With HSE06, we obtain for a Sr atom occupying a Cs lattice site (5-fold site) in Cs3MnO3 in P1 (1 out of 12) a substitution energy of -0.7 eV.
Calculations on a Ni atom occupying a Pd lattice site in PdAu2Zn5 in C2/m (1 out of 4) with r2SCAN yield a substitution energy of 0.9 eV.